r2SCAN meta-GGA run on Zn3Ru, slab cut parallel to the (100) plane, t ≈ 7 Å, outermost Zn atoms replaced with Ag (remark: doubtful) finished: work function = 4.44 eV
r²SCAN+SOC run on IrSc2Mg(110) surface [P4/mmm], 8.8 Å thick film finished: work function = 3.60 eV
GGA-PBEsol run on Sc2GeTe4(001) surface [P-1], 19.2 Å thick film finished: work function = 4.83 eV
DFT-LDA run on Ta4HfC5(110) surface [I4/m], 10.0 Å thick film finished: work function = 3.88 eV
WC run on ordered GaAs0.5Sb0.5(100) surface [P21], 11.4 Å thick film finished: work function = 4.48 eV
HISS run on Rh6Ti2B(111) surface [Fm-3m], 9.0 Å thick film finished: work function = 5.15 eV
rev-vdW-DF2 run on AlRh2Sc3(110) surface [P4/mmm], 9.1 Å thick film finished: work function = 4.12 eV
rVV10 run on Pd2PtTe3Se3 [R3], 2D sheet, 4L (remark: doubtful) finished: work function = 4.71 eV